| Crystal | Case | Functional | Bader charge of Si (ground state) [e] | Change in the Bader charge of Si (from the perfect crystal) [e] |
|---|---|---|---|---|
| alpha-quartz SiO2 | substitutional Ir impurity at the Si site, charge +1, atom: Si with 4 O at 1.59 to 1.69 Å, 3.2 Å from the defect | DFT-r2SCAN | 3.22 | -0.01 |